Calculated properties

1. amorphous form of InGaZnO₄, H atom (neighbours In at 1.86 Å (which has 5 O), In at 1.88 Å (5 O), In at 2.35 Å (5 O); nearest O at 2.42 and 2.45 Å) at an O vacancy holding one H (charge -1; as H on metal; the missing O was bonded to 3 In; nearest metals In at 1.9 Å, In at 2.0 Å, In at 2.2 Å, Zn at 3.0 Å and In at 3.1 Å): LAK on r2SCAN geometries (remark: such values missed their lab check, which had only other elements; a learned potential made the glass; it may ionize in a larger cell; metals trap two of the electrons, and in HSE06 such forms are almost never as stable as charge +1) NQCC C_Q for ²H 0.062 MHz, EFG asymmetry parameter η 0.38